Computed values

[SCAN] Mg6S5Se in P3m1, +2% biaxial strain in the (10-10) plane: calculated band gap Eg = 3.13 eV
[HSE06@PBE] antimony selenide in Pnma, orthorhombic, ε_biax = +0.75% in the (100) plane: calculated band gap Eg = 1.24 eV [lab value: unstrained Sb2Se3 (Pnma): band gap = 1.2 eV (300 K)]